First-principles data

According to HSE06+D3(BJ), C₄H₅N₃Se [#2] (in the unit cell of C₄H₅N₃S) has an effective mass of electrons of 1.74 m₀.

At the PET-MAD-S 1.6 (machine-learned potential) level, Rh₃Pt₄ [#71] (+2.4% uniaxial strain parallel to [001]) shows a mean atomic volume of 14.8 Å³/atom.

According to HSE06+D3(BJ), C₄H₃Cl₂NS [#14] (at p = 1.5 GPa) has an effective mass of electrons of 1.48 m₀.

At the r²SCAN+D3(BJ) level, Ga8Te3Se5 [P3m1] shows a unit-cell parameter a of 3.877 angstrom, a lattice parameter c of 32.76 angstrom, a calculated density of 5.202 g/cm3, an average nearest-neighbour interatomic distance of 2.482 angstrom, a shortest Te–neighbor distance in the first coordination shell of 2.610 angstrom and a maximum first-shell bond length around tellurium of 2.612 angstrom.

At the DFT-r2SCAN level, SrW₂Se₆ [#12] (remark: doubtful) shows a direction-averaged hole mass m_h (harmonic mean) of 0.630 m₀.

At the PET-OMat-S (machine-learned potential) level, distrontium divanadate (Sr₂V₂O₇) [#12] (remark: without LO-TO splitting) shows a highest Γ-point phonon frequency of 885 cm⁻¹.

According to DFT-HSE06, Na₂YAsO₄ [#10] has an absorption edge at α = 10 μm⁻¹ of 4.463 eV, a reflectivity at 589 nm of 14.35 %, a refractive index n (λ = 589 nm) of 2.220, an Im(ñ) at 589 nm of 0.000, a refractive index n (λ = 193 nm) of 2.024 and an Im(ñ) at 193 nm of 0.898.

At the PBEsol+DMFT level, Cs₂NbI₆ [#225] ((110) biaxial strain, ε = -2.4%) shows a calculated band gap of 0.00 eV.